DFT results

scandium trialuminide (space group Pm3̄m), Ge dissolved, rich limits set by the pure elements or spontaneous vacancies, ignoring other compounds / optB86b-vdW on r²SCAN geometries (remark: the same calculation in r2SCAN missed its lab check) / equilibrium activation energy Q for diffusion via Al vacancies in the Al-rich limit, measured from its lowest-energy site: 2.29 eV / activation energy for Al-vacancy-mediated diffusion at equilibrium under Sc-rich conditions, referenced to the most stable site: 1.65 eV
titanium trialuminide (space group I4/mmm), Si dissolved, rich limits set by the pure elements or spontaneous vacancies, ignoring other compounds / optB86b-vdW on r²SCAN geometries (remark: the same calculation in r2SCAN missed its lab check; this route is in doubt) / activation energy for Al-vacancy-mediated diffusion at equilibrium under Ti-rich conditions, referenced to the most stable site: 2.67 eV / equilibrium activation energy Q for diffusion via Al vacancies in the Al-rich limit, measured from its lowest-energy site: 3.21 eV